formula  functional  interface energy [J/m^2]
RhSi contact on H-terminated diamond (110)  r2SCAN  0.41